Relaxed structures from a DFT study of a Si vacancy near the interface of HfO2/SiO2 on Si0.75Ge0.25(001) strained to Si

They can include metastable forms and reference structures, such as a clean host or a free molecule. Learned potentials proposed many of the starting structures, and made any amorphous part.

A periodic cell (Ge44H8Hf66O260Si199), relaxed in HSE06:
577
Lattice="10.8885 10.8885 0 -10.8885 10.8885 0 1.0626 -0.3853 38.1647" pbc="T T T"
O -2.525 8.091 0.123
O -8.068 13.689 0.068
O 2.821 13.673 0.135
Si -6.867 9.334 0.18
Si -1.425 9.28 0.202
Si -6.839 14.748 0.215
O -2.541 18.99 0.179
Si -1.395 20.142 0.234
Si 1.611 1.749 0.324
Si 1.984 7.053 0.311
Si 4.069 9.376 0.31
Si 4.04 14.753 0.256
Si 1.967 17.912 0.288
Si -3.676 6.994 0.408
Si 1.586 12.638 0.362
Si -3.328 12.747 0.431
Si -3.666 17.852 0.436
Si -1.734 3.575 0.522
Si 7.507 12.693 0.52
Si -1.698 14.501 0.476
Si 0.236 8.161 1.517
Ge -8.004 10.932 1.491
Si 0.271 19.021 1.542
Si 3.071 5.491 1.647
Ge -5.32 8.23 1.584
Ge 2.83 10.945 1.563
Si -2.431 10.964 1.611
Si -5.178 13.646 1.564
Si 5.678 13.666 1.636
Ge 5.597 8.168 1.653
Si 8.516 10.928 1.654
Si 3.066 16.411 1.669
Ge 0.083 2.741 1.783
Ge -2.593 5.396 1.754
Ge 0.044 13.64 1.808
Ge -2.571 16.254 1.781
Si -6.304 12.005 2.831
Ge -4.212 9.962 2.909
Ge 1.63 4.137 3.018
Si -1.143 6.863 2.963
Si -9.302 9.546 2.97
Si 1.513 9.528 2.988
Ge 7.02 9.607 2.989
Si 4.3 12.259 2.952
Ge 1.552 15.103 3.016
Si -1.063 17.669 2.983
Si 4.338 6.783 3.122
Si -6.531 6.858 3.105
Si -3.99 14.931 3.14
Si -1.11 1.28 3.187
Si -3.977 4.103 3.155
Si -1.179 12.152 3.182
Ge -2.663 8.34 4.302
Ge -7.766 13.443 4.318
Si -2.538 2.712 4.426
Si 0.192 5.506 4.415
Si 2.911 8.192 4.37
Si -7.816 8.357 4.403
Si 5.612 10.926 4.386
Ge 2.933 13.623 4.365
Ge -2.476 19.036 4.359
Si -5.24 5.503 4.517
Si -10.597 10.836 4.47
Si 0.234 10.842 4.477
Si -2.709 13.433 4.451
Si -5.238 16.324 4.524
Si 0.208 16.396 4.465
Si 1.564 6.835 5.739
Si 1.637 17.809 5.739
Si -1.149 4.099 5.771
Si -3.858 6.879 5.816
Si -1.189 9.524 5.764
Si 4.281 9.54 5.768
Ge -4.246 11.926 5.806
Si -9.246 12.234 5.793
Si 1.576 12.253 5.799
Si 6.98 12.256 5.751
Si -6.594 14.918 5.796
Si -1.224 14.912 5.767
Si 4.261 15.007 5.777
Si -3.848 17.698 5.818
Si -1.126 20.403 5.766
Si -6.35 9.788 5.862
Si 0.24 2.73 7.13
Ge 2.906 5.44 7.13
Si -2.479 5.494 7.148
Ge 0.159 8.132 7.143
Ge 8.367 10.885 7.123
Ge 5.612 13.613 7.135
Si -5.202 8.221 7.216
Si 5.657 8.18 7.155
Ge -2.546 10.852 7.192
Si 2.955 10.925 7.159
Si -7.889 10.954 7.214
Si -5.313 13.564 7.189
Si 0.19 13.612 7.154
Si -2.494 16.326 7.166
Ge 2.912 16.385 7.156
Ge 0.202 19.035 7.167
Si -1.133 1.368 8.496
Ge -3.888 4.133 8.522
Si 1.542 4.098 8.547
Si -6.572 6.827 8.548
Si 4.314 6.792 8.514
Si 7.011 9.528 8.543
Ge 1.55 9.558 8.521
Si -1.162 12.259 8.533
Ge -3.908 14.954 8.518
Si 1.533 14.998 8.527
Si -1.167 6.793 8.598
Si -3.849 9.504 8.642
Ge -9.304 9.559 8.552
Si -6.606 12.3 8.645
Si 4.289 12.257 8.569
Si -1.162 17.668 8.577
Ge -2.52 2.7 9.921
Si 2.925 2.81 9.942
Si 0.205 5.439 9.945
Si 5.62 5.443 9.924
Si -5.255 5.471 9.94
Ge 2.956 8.156 9.925
Si 8.363 8.172 9.921
Si 0.137 10.878 9.906
Si 5.69 10.91 9.914
Si 11.04 10.894 9.9
Si 2.939 13.68 9.881
Si 0.206 16.33 9.943
Ge -7.921 8.169 9.97
Si -2.508 8.152 9.992
Si -5.195 10.918 9.955
Ge -2.538 13.577 9.961
Si 1.539 1.391 11.142
Si 1.548 12.277 11.112
Si -1.188 4.105 11.277
Si -3.906 6.81 11.302
Si 1.561 6.8 11.32
Si 6.981 6.814 11.253
Si 4.37 9.546 11.257
Si 9.695 9.537 11.33
Si -6.513 9.557 11.298
Si -1.188 14.999 11.279
Si 4.303 14.998 11.339
Si 1.558 17.686 11.327
Si 4.303 4.12 11.371
Si -1.184 9.537 11.37
Si -3.888 12.224 11.418
Si 7.004 12.229 11.371
Ge -7.937 10.989 12.511
Ge 2.956 10.981 12.484
Ge 0.168 13.535 12.534
Ge 0.157 2.65 12.55
Ge -2.561 5.455 12.697
Si 2.972 5.539 12.711
Si 0.214 8.168 12.686
Ge 5.68 8.176 12.724
Si 5.659 13.614 12.741
Ge -2.566 16.361 12.678
Si 2.977 16.415 12.699
Si 0.2 19.065 12.671
Ge -5.202 8.184 12.756
Si -2.55 10.854 12.813
Si 8.335 10.857 12.777
Si -5.234 13.618 12.771
Ge 1.558 4.069 13.88
Si -9.252 9.584 13.87
Si 1.65 9.586 13.866
Ge 1.562 14.953 13.873
Si 4.284 12.213 14.048
Si -1.151 6.838 14.072
Si -6.609 12.215 14.076
Si -1.116 12.2 14.063
Si 9.757 12.191 14.06
Si -1.156 17.732 14.061
Si -6.657 6.907 14.185
Si 4.236 6.916 14.183
Si -3.908 14.992 14.153
Si 6.973 14.975 14.154
Ge 7.034 9.509 14.321
Ge -3.855 9.512 14.357
Si 2.628 2.494 15.23
Si 0.012 5.195 15.225
Si 2.64 13.381 15.221
Si 0.018 16.093 15.212
Si 0.54 0.167 15.292
Si -2.194 2.95 15.315
Si -7.638 8.764 15.345
Si 3.263 8.776 15.344
Si 0.552 11.057 15.29
Si -2.183 13.853 15.311
Si -5.049 5.748 15.446
Si 5.842 5.757 15.446
Si -5.839 10.413 15.391
Si 5.061 10.421 15.37
Si -2.637 7.816 15.63
Si 8.252 7.824 15.621
O 1.55 1.373 15.726
O 1.571 12.255 15.726
O -1.09 4.085 15.777
O -1.082 14.987 15.778
O -3.821 6.729 15.884
O 7.062 6.747 15.887
H 0.77 5.797 16.34
H 0.778 16.704 16.321
O 3.05 3.287 16.579
O -2.725 13.086 16.648
O 3.061 14.174 16.571
O 0.309 10.238 16.694
O 8.162 13.075 16.657
O 0.303 21.128 16.699
O 2.486 8.654 16.816
H -5.602 10.839 16.8
H 5.315 10.853 16.773
O 2.475 19.536 16.818
O 5.126 5.392 16.864
O 5.123 16.281 16.866
O -1.989 8.058 17.123
O -1.985 18.953 17.115
Si 1.283 9.36 17.669
Si 1.277 20.249 17.672
Si 2.586 3.375 18.122
Si 2.587 14.261 18.113
O -4.42 14.421 18.058
O 6.472 14.426 18.056
O 1.067 3.976 18.238
O -0.846 5.907 18.171
Si -3.029 13.599 18.151
Si 7.858 13.598 18.156
O 1.069 14.867 18.227
O -0.844 16.799 18.164
Si 5.313 4.64 18.271
Si 5.313 15.528 18.272
Si -1.093 7.495 18.36
O 0.338 8.245 18.362
Si -1.096 18.386 18.357
O 0.333 19.139 18.37
O -1.666 3.468 18.636
O -1.666 14.36 18.63
O 2.663 12.788 18.742
O 3.824 4.211 18.78
Si -0.388 4.482 18.81
O -8.927 10.263 18.828
O 1.96 10.261 18.829
O -8.222 12.791 18.752
O 3.824 15.095 18.778
Si -0.386 15.373 18.801
O -3.417 12.379 19.112
O 7.462 12.384 19.12
O -4.95 5.562 19.448
O 5.942 5.562 19.446
Si -8.834 11.638 19.681
Si 2.054 11.639 19.678
O -1.864 7.745 19.792
O -1.87 18.632 19.788
O 0.55 1.251 20.049
O 0.549 12.141 20.046
O -4.232 10.072 20.132
O 6.655 10.072 20.134
O -0.179 4.709 20.382
Si -3.365 11.431 20.406
Si 7.522 11.431 20.409
O -0.177 15.597 20.375
O -1.774 11.136 20.615
O 9.113 11.137 20.612
Si -4.518 5.183 20.964
O -7.974 11.458 21.029
O 2.915 11.464 21.026
Si -4.516 16.071 20.962
Si -0.51 1.02 21.218
O -3.078 4.529 21.248
Si -0.508 11.91 21.217
O -3.077 15.416 21.247
Si -1.697 7.98 21.389
Si -1.698 18.869 21.384
Hf -4.9 8.792 21.455
Hf 5.988 8.792 21.457
O -5.624 15.05 21.595
O 5.264 15.049 21.596
O -4.525 6.654 21.664
O 6.365 6.654 21.662
O 3.234 5.759 21.833
O -0.541 8.941 21.785
O -3.834 12.097 21.791
O 7.057 12.095 21.797
O 3.236 16.649 21.833
O -0.539 19.827 21.778
Hf -1.189 4.454 21.991
O -6.743 8.227 22.043
O 4.144 8.226 22.04
Hf -1.185 15.345 21.985
O -0.867 2.404 22.06
O -0.864 13.294 22.059
O -1.581 6.567 22.232
O -3.047 8.55 22.199
O 7.843 8.551 22.197
O -1.581 17.455 22.228
O 2.842 3.146 22.333
O 1.549 7.706 22.314
O 2.842 14.036 22.333
O 1.549 18.594 22.314
Si 3.875 4.369 22.356
Si 3.875 15.258 22.357
O 0.144 0.273 22.499
Si 3.008 7.189 22.534
O 0.15 11.163 22.497
Si 3.009 18.078 22.535
O -5.48 10.252 22.737
O 5.407 10.254 22.738
Hf -7.764 11.922 22.938
Hf 3.126 11.923 22.935
O 0.377 4.8 23.312
Hf 0.692 9.234 23.296
O 0.378 15.689 23.31
Hf 0.691 20.122 23.294
O -8.301 9.957 23.447
O 2.589 9.958 23.446
Hf -3.323 6.629 23.487
Hf -3.321 17.518 23.484
Hf -4.319 11.733 23.683
Hf 6.569 11.733 23.686
O -6.008 12.82 23.733
O 4.88 12.821 23.736
O 1.574 1.818 23.882
O 1.576 12.706 23.883
O 3.83 4.599 24.01
O -4.429 5.004 23.988
O 3.829 15.489 24.01
O -4.429 15.895 23.986
Hf -0.462 1.54 24.114
O -2.046 4.86 24.108
Hf -0.461 12.429 24.111
O -2.045 15.749 24.105
O 3.341 7.21 24.206
O -5.018 7.603 24.21
O 5.871 7.604 24.205
O -2.492 12.868 24.162
O 8.396 12.869 24.165
O 3.34 18.099 24.207
Hf 1.833 3.828 24.338
Hf -6.452 9.191 24.288
Hf 4.436 9.191 24.289
Hf 1.834 14.717 24.337
O 0.564 7.825 24.824
O 0.563 18.715 24.823
Hf -0.475 6.03 24.89
O -2.172 7.434 24.944
O -0.257 10.609 24.895
O 10.632 10.609 24.899
Hf -0.475 16.918 24.889
O -2.171 18.323 24.941
O -4.678 10.152 25.055
O 6.212 10.15 25.055
Hf 5.031 5.915 25.151
O -7.187 11.217 25.23
O 3.705 11.215 25.232
Hf -3.4 14.492 25.174
Hf 7.488 14.492 25.179
Hf 5.032 16.802 25.153
O 0.106 3.06 25.421
O 0.107 13.949 25.419
O 1.365 5.481 25.616
O 1.365 16.37 25.615
O -4.324 12.563 25.686
O 6.564 12.561 25.689
Hf -6.361 13.073 25.867
Hf 4.527 13.071 25.871
O 2.704 3.003 26.053
O 2.704 13.892 26.052
O -5.314 14.893 26.092
O 5.573 14.892 26.095
Hf 2.147 7.311 26.172
O -7.189 8.771 26.188
O 3.7 8.769 26.187
Hf 2.146 18.202 26.171
O -4.2 6.261 26.492
O 6.687 6.267 26.489
O 3.745 6.021 26.67
O -2.287 9.761 26.682
O 8.601 9.761 26.681
O 3.743 16.912 26.668
O -1.111 5.991 26.766
O -1.111 16.882 26.765
Hf -2.597 7.573 26.944
Hf 8.293 7.576 26.942
Hf -0.368 10.422 26.949
Hf -4.07 10.638 26.915
Hf 6.818 10.638 26.917
O 1.45 0.768 27.022
O 1.273 9.114 27.034
Hf 10.519 10.422 26.953
O 1.45 11.655 27.017
O 1.274 20.005 27.036
O -2.913 3.745 27.074
Hf -7.877 10.466 27.074
Hf 3.012 10.464 27.074
O -2.911 14.64 27.068
O -0.967 1.45 27.206
O -0.966 12.338 27.204
Hf 0.928 2.705 27.321
Hf 0.93 13.593 27.32
O -6.205 11.784 27.508
O 4.685 11.779 27.511
O -4.392 8.818 27.723
O 6.498 8.819 27.727
Hf -4.387 4.909 28.06
Hf -4.386 15.805 28.056
O 1.933 6.893 28.227
O -0.922 7.926 28.181
O 1.932 17.783 28.227
O -0.92 18.818 28.18
O -3.636 12.024 28.341
O 7.253 12.02 28.346
O -0.511 3.907 28.363
O -0.509 14.797 28.359
O 2.233 3.777 28.482
Hf -2.024 13.383 28.536
Hf 8.865 13.379 28.544
O 2.235 14.668 28.478
O -5.988 14.566 28.627
O 4.9 14.559 28.633
Hf 3.369 16.352 28.65
Hf 3.371 5.461 28.655
O -2.871 6.163 28.705
O -2.871 17.06 28.704
Hf -0.939 5.851 28.907
Hf -0.939 16.742 28.906
O -5.681 6.39 29.004
O 5.209 6.392 29.008
O -8.123 9.71 29.038
O 2.767 9.707 29.035
O -0.272 10.32 29.029
O 10.614 10.321 29.032
Hf 0.826 8.502 29.135
Hf 0.823 19.392 29.14
Hf -5.303 12.766 29.358
Hf 5.589 12.76 29.368
O 0.91 1.862 29.523
O 0.922 12.749 29.516
Hf -5.133 8.326 29.551
Hf 5.763 8.329 29.557
O 7.289 14.344 29.573
O -3.597 14.352 29.566
O -5.492 10.478 29.808
O 5.396 10.476 29.816
O -7.166 12.392 30.057
O 3.724 12.386 30.063
O 0.169 6.93 30.272
O 0.167 17.819 30.273
Hf 2.346 2.963 30.364
O 9.257 12.749 30.432
O -1.623 12.758 30.422
Hf 2.355 13.853 30.359
O 2.885 5.098 30.538
O -3.521 8.193 30.529
O 7.371 8.212 30.546
O 2.891 15.988 30.533
Hf -7.283 10.36 30.686
Hf 3.599 10.356 30.688
Hf 0.001 11.368 30.737
Hf 10.884 11.365 30.746
O -1.353 4.638 30.916
O -1.353 15.534 30.907
O 0.904 9.35 31.041
O 0.891 20.238 31.048
O -6.48 8.477 31.064
O 4.407 8.475 31.063
O -5.043 13.384 31.396
O 5.849 13.372 31.412
Hf -2.967 14.127 31.553
Hf 7.921 14.118 31.563
O 1.941 0.834 31.758
O 1.055 3.678 31.827
O 1.939 11.726 31.769
O 1.059 14.57 31.812
Si -0.312 4.488 32.13
Si -3.181 8.396 32.092
Si 7.708 8.402 32.111
Si -0.309 15.378 32.118
O 3.5 3.379 32.223
O -3.822 4.913 32.245
O 3.507 14.268 32.22
Hf 0.268 7.858 32.299
O -3.814 15.806 32.256
Hf 0.265 18.747 32.309
O 2.395 7.206 32.425
O -1.721 7.841 32.351
O -1.016 10.973 32.423
O 9.876 10.978 32.444
O 2.391 18.095 32.424
O -1.722 18.726 32.366
O -3.431 9.943 32.458
O 7.464 9.945 32.498
Hf 2.509 5.18 32.62
Hf 2.512 16.067 32.611
Si -6.066 13.479 32.664
Si 4.823 13.479 32.68
O 0.347 5.805 32.773
O -3.081 12.585 32.776
O 7.813 12.588 32.802
O 0.348 16.691 32.77
O -4.382 7.582 32.917
O 6.504 7.582 32.927
O -7.682 9.83 32.87
O 3.21 9.832 32.865
O -6.642 11.997 33.026
O 4.243 12.001 33.048
O 4.73 5.944 33.112
Hf -6.843 7.942 33.134
Hf 4.053 7.944 33.129
Si -2.486 11.125 33.064
Si 8.41 11.13 33.098
Si -8.151 11.355 33.148
O 4.728 16.834 33.1
O -1.121 3.583 33.242
Si 2.737 11.353 33.158
O -1.114 14.464 33.224
Si -4.513 5.933 33.25
Si 6.378 5.933 33.264
O -5.461 14.189 33.999
O 5.418 14.19 34.022
O 0.289 8.711 34.091
O 0.29 19.589 34.107
O 1.911 0.784 34.458
O 1.919 11.659 34.478
O 2.43 5.201 34.581
O 2.429 16.056 34.57
O -3.707 5.833 34.664
O -2.635 10.94 34.684
O 8.266 10.951 34.721
O -3.707 16.725 34.681
Si -0.909 3.429 34.901
Si -0.906 14.308 34.882
O 3.416 7.604 34.985
O 3.412 18.453 34.985
O 0.618 2.881 35.242
O 0.612 13.752 35.239
O -1.265 4.902 35.445
O -1.635 7.456 35.401
O -2.104 13.38 35.395
O 8.795 13.382 35.435
O -1.261 15.78 35.429
O -1.632 18.336 35.425
O 3.484 2.523 35.479
Si -0.143 8.135 35.524
O 3.483 13.401 35.509
Si -5.78 13.665 35.524
Si -0.134 19.003 35.539
Si 1.952 1.95 35.591
Si -2.41 6.054 35.626
Si 2.433 6.448 35.605
Si 1.95 12.83 35.609
Si 5.105 13.666 35.55
Si -2.403 16.93 35.638
Si 2.429 17.294 35.603
Si -3.087 12.116 35.689
Si 7.808 12.122 35.732
O -4.699 12.437 35.651
O 6.197 12.447 35.677
O 0.931 6.986 35.886
O 0.929 17.838 35.877
O -0.094 9.211 36.772
O 5.43 14.65 36.812
O -5.442 14.656 36.776
O -0.067 20.061 36.801
O 1.869 1.246 37.045
O 2.827 5.87 37.076
O -3.035 5.993 37.122
H -5.167 9.503 37.121
O 1.858 12.145 37.073
O 2.796 16.691 37.074
O -3.002 16.85 37.143
O -2.75 11.663 37.189
O 8.12 11.669 37.24
H 5.779 9.558 37.263
H -0.184 3.626 37.366
H -0.09 14.616 37.365
O -6.939 7.868 37.907
O 4.013 7.897 38.01
